First-principles data

C2H6BaN4O5 (space group P21/c, No. 14) | r2SCAN+rVV10 | monolayer electron affinity: 1.49 eV | monolayer thickness excluding van der Waals radii: 7.37 Å | interlayer distance in the bulk crystal: 6.46 Å | nearest atom-pair distance across the interlayer gap: 1.70 Å
Pd2TeSe3 (space group C2/m) | r2SCAN+rVV10 | monolayer electron affinity: 4.84 eV | monolayer thickness excluding van der Waals radii: 3.20 Å | interlayer distance in the bulk crystal: 4.96 Å | nearest atom-pair distance across the interlayer gap: 3.15 Å
PtCr2O8 (space group C2/m, No. 12) | r2SCAN+rVV10 | monolayer electron affinity: 6.99 eV | monolayer thickness excluding van der Waals radii: 5.79 Å | interlayer distance in the bulk crystal: 5.97 Å | nearest atom-pair distance across the interlayer gap: 2.79 Å
PdPt2Se6 (space group P-31m) | r2SCAN+rVV10 | monolayer electron affinity: 4.63 eV | monolayer thickness excluding van der Waals radii: 2.66 Å | strain ε of the layer when freed from the bulk: -1.8 % | interlayer distance in the bulk crystal: 5.04 Å | nearest atom-pair distance across the interlayer gap: 3.25 Å
Ta2VF12 (space group P-1, No. 2) | r2SCAN+U+rVV10 | monolayer electron affinity: 3.85 eV | net moment μ_net of the free-standing layer: 3 μB per formula unit | monolayer thickness excluding van der Waals radii: 7.54 Å | interlayer distance in the bulk crystal: 8.30 Å | nearest atom-pair distance across the interlayer gap: 2.78 Å
PTeS3 (space group P21/c) | r2SCAN+rVV10 | monolayer electron affinity: 3.89 eV | monolayer thickness excluding van der Waals radii: 4.45 Å | interlayer distance in the bulk crystal: 5.32 Å | nearest atom-pair distance across the interlayer gap: 3.38 Å
CaSO4·2H2O (space group C2/c, No. 15) | r2SCAN+rVV10 | monolayer electron affinity: 1.13 eV | monolayer thickness excluding van der Waals radii: 6.70 Å | interlayer distance in the bulk crystal: 7.63 Å | nearest atom-pair distance across the interlayer gap: 1.84 Å
ZrSe3 (zirconium triselenide) (space group Cmcm, No. 63) | r2SCAN+rVV10 | monolayer electron affinity: 4.79 eV | monolayer thickness excluding van der Waals radii: 6.21 Å | interlayer distance in the bulk crystal: 9.57 Å | nearest atom-pair distance across the interlayer gap: 3.85 Å
Ca2SCl2 (space group R-3m, No. 166) | r2SCAN+rVV10 | monolayer electron affinity: 3.22 eV | monolayer thickness excluding van der Waals radii: 6.11 Å | strain ε of the layer when freed from the bulk: 0.0 % | interlayer distance in the bulk crystal: 9.05 Å | nearest atom-pair distance across the interlayer gap: 3.76 Å
HfSnS4 (space group C2/m, No. 12) | r2SCAN+rVV10 | monolayer electron affinity: 6.23 eV | monolayer thickness excluding van der Waals radii: 2.91 Å | strain ε of the layer when freed from the bulk: 0.0 % | interlayer distance in the bulk crystal: 5.94 Å | nearest atom-pair distance across the interlayer gap: 3.67 Å
SnSe2 (tin(IV) selenide) (space group P63mc, No. 186) | r2SCAN+rVV10 | monolayer electron affinity: 5.23 eV | monolayer thickness excluding van der Waals radii: 3.15 Å | strain ε of the layer when freed from the bulk: -0.2 % | interlayer distance in the bulk crystal: 6.23 Å | nearest atom-pair distance across the interlayer gap: 3.79 Å
C10H8MnN6O4S2 (space group P-1, No. 2) | r2SCAN+rVV10 | monolayer electron affinity: 3.99 eV | monolayer thickness excluding van der Waals radii: 4.41 Å | interlayer distance in the bulk crystal: 5.19 Å | nearest atom-pair distance across the interlayer gap: 2.28 Å
HfZr3Se8 (space group R-3m, No. 166) | r2SCAN+rVV10 | monolayer electron affinity: 5.15 eV | monolayer thickness excluding van der Waals radii: 3.14 Å | strain ε of the layer when freed from the bulk: 0.0 % | interlayer distance in the bulk crystal: 6.35 Å | nearest atom-pair distance across the interlayer gap: 3.88 Å
C8H12N2NiO4S2 (space group P21) | r2SCAN+rVV10 | monolayer electron affinity: 2.15 eV | net moment μ_net of the free-standing layer: 2 μB per formula unit | monolayer thickness excluding van der Waals radii: 9.68 Å | interlayer distance in the bulk crystal: 9.74 Å | nearest atom-pair distance across the interlayer gap: 2.53 Å
NiS2 (space group R-3m) | r2SCAN+rVV10 | monolayer electron affinity: 5.37 eV | monolayer thickness excluding van der Waals radii: 2.37 Å | strain ε of the layer when freed from the bulk: -0.3 % | interlayer distance in the bulk crystal: 5.31 Å | nearest atom-pair distance across the interlayer gap: 3.52 Å
YbRe2O8 (space group P-3m1, No. 164) | r2SCAN+rVV10 | monolayer electron affinity: 4.65 eV | monolayer thickness excluding van der Waals radii: 7.08 Å | strain ε of the layer when freed from the bulk: -2.1 % | interlayer distance in the bulk crystal: 4.91 Å | nearest atom-pair distance across the interlayer gap: 3.14 Å
Mn2RhO6 (space group P-31m, No. 162) | r2SCAN+U+rVV10 | monolayer electron affinity: 7.48 eV | net moment μ_net of the free-standing layer: 5 μB per formula unit | monolayer thickness excluding van der Waals radii: 1.92 Å | strain ε of the layer when freed from the bulk: 0.0 % | interlayer distance in the bulk crystal: 4.37 Å | nearest atom-pair distance across the interlayer gap: 2.91 Å
Bi2SnTe4 (space group R-3m) | r2SCAN+rVV10 | monolayer electron affinity: 4.27 eV | monolayer thickness excluding van der Waals radii: 11.23 Å | strain ε of the layer when freed from the bulk: -0.4 % | interlayer distance in the bulk crystal: 14.13 Å | nearest atom-pair distance across the interlayer gap: 3.89 Å
UZr2Se6 (space group P-31m, No. 162) | r2SCAN+rVV10 | monolayer electron affinity: 5.10 eV | monolayer thickness excluding van der Waals radii: 3.10 Å | strain ε of the layer when freed from the bulk: 0.0 % | interlayer distance in the bulk crystal: 6.16 Å | nearest atom-pair distance across the interlayer gap: 3.71 Å
RbTlHfSe3 (space group P21/m) | r2SCAN+rVV10 | monolayer electron affinity: 3.19 eV | monolayer thickness excluding van der Waals radii: 10.29 Å | interlayer distance in the bulk crystal: 10.43 Å | nearest atom-pair distance across the interlayer gap: 3.60 Å
PdTeO3 (space group P21/m, No. 11) | r2SCAN+rVV10 | monolayer electron affinity: 3.46 eV | monolayer thickness excluding van der Waals radii: 4.33 Å | interlayer distance in the bulk crystal: 6.24 Å | nearest atom-pair distance across the interlayer gap: 2.70 Å
Tl2CoBr2F2 (space group C2/m, No. 12) | r2SCAN+U+rVV10 | monolayer electron affinity: 2.90 eV | net moment μ_net of the free-standing layer: 3 μB per formula unit | monolayer thickness excluding van der Waals radii: 3.73 Å | interlayer distance in the bulk crystal: 6.60 Å | nearest atom-pair distance across the interlayer gap: 3.60 Å
AgSb2F12 (silver(II) hexafluoroantimonate) (space group P-1, No. 2) | r2SCAN+rVV10 | monolayer electron affinity: 9.17 eV | monolayer thickness excluding van der Waals radii: 7.51 Å | interlayer distance in the bulk crystal: 8.26 Å | nearest atom-pair distance across the interlayer gap: 2.83 Å
BaIr2F12 (space group P-1, No. 2) | r2SCAN+rVV10 | monolayer electron affinity: 7.64 eV | monolayer thickness excluding van der Waals radii: 7.62 Å | interlayer distance in the bulk crystal: 8.49 Å | nearest atom-pair distance across the interlayer gap: 2.77 Å